Simulation summary

## lanthanum platinum oxide (La2PtO4) (Cmce), calculated at 300 K
r²SCAN results
median group velocity v_g of the heat carriers in the most thermally resistive direction: 2.4 km/s
median relaxation time τ of the heat carriers in the most thermally resistive direction: 11 ps

## CdAl4As4S (R3m), calculated at 600 K
r²SCAN results
median v_g of heat-carrying phonons along the κ_max direction: 1.9 km/s
τ_median of heat carriers along the axis of largest κ: 13 ps